Within HSE06, As on Ga's site next to Cu on Ga's site in zinc-blende GaAs [F-43m] (in its lowest form at each charge) (remark: a charge isn't stable at this strain) is found to have a change in formation energy at +2% biaxial strain in the (001) plane in the most favourable orientation (charge +1, Fermi level at the valence band top) of 78 meV.